Calculated properties

rev-vdW-DF2 run on AlH(N(CH3)2)2 adsorbed on Al-terminated Ni2Al3(10-11) (remark: this method missed its lab check on binding energies) finished: Gibbs adsorption energy within the harmonic approximation at 200 °C and 10 Pa = -1.65 eV, Gibbs adsorption energy within the harmonic approximation at 300 °C and 10 Pa = -1.33 eV, Gibbs adsorption energy within the harmonic approximation at 400 °C and 10 Pa = -1.01 eV
a mean-field microkinetic model on r2SCAN+rVV10//rev-vdW-DF2 (worse than guessing on published processes) run on thermal ALD of RuAl on Al/Ru-terminated RuAl(110) from RuCl4, then Al(CH3CH(CH2)CH3)3, doses: 10 Pa for 2 s then 100 Pa for 10 s, with 5 s purges (remark: this model missed its lab check; growth from the precursor alone may be false; the precursor may be bound too weakly, as this method favours another spin; the slab's lower magnetic state isn't used; no growth of RuAl; that may be false, as this functional puts deposition too far uphill) finished: net growth per cycle (GPC) of Al at 100 °C = 0.00 atoms/nm², net growth per cycle (GPC) of Ru at 100 °C = 0.00 atoms/nm²
PBEsol on HSE06 geometries run on Si (silicon), platinum substitutional complexed with sodium in an interstitial position, charge 0, spin 1/2, about C1 symmetry, nucleus: Si with 1 Pt at 2.32 Å and 3 Si at 2.33 to 2.38 Å, 2.32 Å from the atom with the most spin (remark: the ground state is unsure) finished: net spin within the atom's Voronoi cell = 0.084 electrons
DD-RSH-CAM run on GeSi3 (space group P-4m2), Ag on Ge's site, an ordered alloy (remark: this method missed its lab check on levels) finished: emission linewidth at room temperature for electron capture by the +1 charge state = 0.18 eV
HSE06 ΔSCF on r2SCAN+rVV10 geometries run on clean GaAs(110), C atom (bonded to 3 H and C) of intact adsorbed Pt(MeCp)Me3, coverage 0.74 per nm² (remark: not checked against measurements; partly dissociated, with a bond stretched by over 18%) finished: core-level C 1s binding-energy shift (relative to C bonded to 3 H and C in gaseous Pt(MeCp)Me3) = -0.87 eV
HSE06 ΔSCF on r2SCAN+rVV10 geometries run on bare zinc-blende ZnS(110), C atom (bonded to 3 H and C) of intact adsorbed acetic acid, coverage 0.82 per nm² (remark: its lab check passed, but had no case like this) finished: C 1s BE (vs. E_vac of the adsorbate-free surface, one-point calibration to experiment) = 291.21 eV
r2SCAN ΔSCF on HSE06 geometries run on nitrided SiO2 on 4H-SiC(11-20), Si atom (bonded to 4 C at 1.88 to 1.94 Å; 3.4 Å from the defect's centre; 3.7 Å into the 4H-SiC from the interface) at interstitial H (charge +1; 3.3 Å into the 4H-SiC from the interface) in a stack (remark: atoms' shifts narrowly missed their lab check; one small model of the interface; the frozen core made Si's shifts 12% too large in test molecules) finished: Si 2p core-level shift relative to the mean binding energy inside defect-free 4H-SiC = 0.65 eV
HSE06 at r2SCAN's lattice run on ordered Hf0.5Zr0.5O2 (space group Pc), magnesium substituting for hafnium complexed with nitrogen substituting for oxygen, polar orthorhombic phase, Hf and Zr in alternate (001) planes, charge +3, at a 3-fold site of O, C1 symmetry, local vibrational mode: the 3rd highest of 3 (remark: its lab check passed, but had no case like this) finished: harmonic vibrational wavenumber = 891 cm^-1
HISS run on interstitial H near the interface of monoclinic ZrO2(001) on amorphous SiO2, 0.4 Å into the amorphous SiO2 from interface 1, bonded to 1 O at charge +1, bonded to 2 Zr at charge -1, Fermi level at the VBM of monoclinic ZrO2, against H2 molecules (remark: one site in one model; the H stays a proton, with its electrons on the stack's own atoms; not checked against measurements) finished: formation energy of the 0 charge state = 1.29 eV
r2SCAN run on O atom in an interstitial position near the boundary between orthorhombic HfO2(100) and amorphous SiO2, 0.1 Å into the orthorhombic HfO2 from interface 1, bonded to 4 Hf at charge +1, bonded to 3 Hf at charge -2, Fermi level at the VBM of orthorhombic HfO2, against O2 molecules (remark: one site in one model; the defect moves or rebonds away from this site; not checked against measurements) finished: formation energy of the +1 charge state = 0.13 eV, formation energy of the 0 charge state = 0.95 eV
r2SCAN on r2SCAN+rVV10 geometries run on amorphous-phase Zr2Al2O7, reaction Zr-O + NH3 → Zr-NH2 + H-O of one molecule with one Zr-O bond, at one 2.17 Å bond picked for a low transition state, with the attacked Zr bonded to 7 O, and the leaving O to 1 Al and 2 Zr at angles of 99° and 138° to the bond (remark: barely checked against measurements; a learned potential made the glass; probably about 0.2 eV too low, to judge by coupled cluster on molecules; the search is unsure in glasses with a metal; the attacked bond doesn't fully break) finished: energy of the transition state with respect to the separated reactants (free molecule and glass) = 1.37 eV, Ea (from the molecule's lowest state next to the bond) = 1.27 eV
optB88-vdW//rev-vdW-DF2 run on reaction ZrCpCl2* + AlH3Cl* → ZrHCpCl2* + AlH2Cl* on Al-terminated D023-ZrAl3(110) (remark: this method puts whole depositions too far uphill) finished: ΔE_rxn (species adsorbed separately) = -0.52 eV